Computed values

Crystal; Space group; Case; Theory; Remark; Result
fourth transition state in the aqueous cleavage of the Si-Si bond of SiH3-SiH3 (a cluster model of silicon) by F⁻; -; "2 further explicit waters, etchant at 1 mol/L, associative path; at this point: H transfer"; ωB97M-V/SMD//B3LYP-D4; -; "IAO charge on the central Si atom 1.05 e; IAO partial charge of the leaving silicon atom -0.10 e"
Ag diffusing along the Rh(111)/TiN(111) CSL interface (Ti termination); -; lattices matched 16:13 by surface cells, in-plane rotation 13.9°, TiN lattice strained to fit by -0.4% and -0.4%; r²SCAN; "this method missed its lab check; an idealized interface; metastable, as the host can rebuild around the defect"; "E_m(Ag_Rh–V_Rh) along [-101] 1.82 eV; E_m(Ag_Rh–V_Rh) along [1-21] 1.82 eV"
HfZrO4; Pc, #7; N in an interstitial position (N(i)), spin magnetic moments of 1 and 0 μB in charge states -2 and -3, respectively; r²SCAN; "one charge is never the lowest (negative U); the same atoms are lower as another defect; the host also self-traps holes; such energies were too low in their lab check"; "classical (Franck-Condon) emission energy for radiative hole capture at charge -3 0.74 eV; vertical valence-band-to-defect transition energy, initial charge -2 3.60 eV"
gas-phase oxidative addition Rh(acac)(cod) + CH3CH2I → Rh(C2H5)(acac)(cod)I; -; acac: acetylacetonate, cod: 1,5-cyclooctadiene; PW6B95-D3(BJ)//ωB97X-D3(BJ); "the same calculation in ωB97M-V missed its lab check on activation energies; backside and radical paths weren't searched"; activation enthalpy at 298 K relative to the separated reactants on the singlet surface 126.0 kJ/mol
C on Si's site with added H near the interface of nitrided SiO2 on the polar faces of 4H-SiC; -; nitrided SiO2/4H-SiC interface 1 (Si face, (0001)), 5.8 Å into the 4H-SiC; HSE06; "one site in one model; not checked against measurements"; "E_b(H) at constant q = +1 (vs. free H atom, E_b > 0 means bound) 3.61 eV; E_b(H) at constant q = 0 (vs. free H atom, E_b > 0 means bound) 2.05 eV; E_b(H) at constant q = -1 (vs. free H atom, E_b > 0 means bound) 2.85 eV; hydrogen binding energy referenced to the isolated atom (ε_F = E_VBM of 4H-SiC, positive if favorable) 3.51 eV; binding energy relative to an isolated H atom with the Fermi level at midgap of 4H-SiC (positive = bound) 2.05 eV; E_b vs. free H atom (E_F = E_c of 4H-SiC, > 0 if bound) 2.51 eV"
originally adsorbate-free amorphous InGaZnO4 following an uptake of 6.0 HF per nm²; -; reaction HF(g) → HF(surface, split or whole), simulation cell with a 1.16 nm² cross-section parallel to the surface; rev-vdW-DF2//r2SCAN+rVV10; "not checked against measurements; a rebuilt layer, which a real surface needn't reach; one patch of a glass that a learned potential made"; mean ΔE_rxn from 3.4 nm⁻² up to this coverage -1.12 eV
(101) surface of α-cristobalite SiO2 with 4.9 Q³ silanols/nm²; -; band of the symmetric Si-Cl stretch of Cl bonded to Si (one mode per cell) at the reacting site after the step O-H* + Si(nPr)Cl3 → O-SiCl3* + C3H8, cell covering 1.6 square nanometres; rev-vdW-DF2; "not checked against measurements; the product may have lower forms; less sure, as it couples to atoms that were held"; infrared intensity I_⊥ (per cell, field perpendicular to the surface plane) 32 km/mol
amorphous Ga2O3; -; Ga atom (bonded to 4 O at 1.82 to 1.87 Å), defect-free, quenched sample 7; r²SCAN; "such values missed their lab check; a learned potential made the glass"; "⁷¹Ga C_Q -14.3 MHz; quadrupole asymmetry parameter η 0.48"
Bi impurity at the Σ9 (114)[1-10] symmetric tilt grain boundary in body-centered cubic Mo; -; one segregated atom for every 0.84 nm² of boundary; r²SCAN; this method missed its lab check; E_seg,min (from a bulk Mo substitutional site, negative if bound) -1.97 eV
β-Si3N4(10-10) surface terminated with 4.5 NH2 and 4.5 NH per nm²; -; "band of the scissor of NH2 bonded to Hf and Si (mixed with the scissor of NH2 bonded to Si; one mode per cell) at the reacting site after the step N-H* + Hf(NMe2)4 → N-Hf(NMe2)3* + HNMe2, cell covering 1.3 square nanometres"; r2SCAN+rVV10; "such values missed their lab check in r2SCAN+rVV10; the product may have lower forms"; "harmonic normal-mode frequency 1575 cm^-1; harmonic wavenumber ν̃ of the deuterated analogue (D instead of H) 1156 cm^-1"
the reaction RhCl(PF3)2* → Rh(PF3)2* + Cl* on Rh(100); -; -; harmonic transition-state theory on optB88-vdW//rev-vdW-DF2; "the same calculation in rev-vdW-DF2 missed its lab check on barriers; a ligand is bound by another atom than usual; it probably has a faster way to split"; log10 k_b (s⁻¹ per site, unit coverages) at 300 °C 8.4
clean (10-10) surface of AlN; -; neutral Y atom on Al's site, cell cross-section 1.23 nm² parallel to the surface; r2SCAN+rVV10; "this method missed its lab check; includes a rearrangement of the surface"; segregation energy from the sixth atomic layer to the third atomic layer, negative if favourable -0.48 eV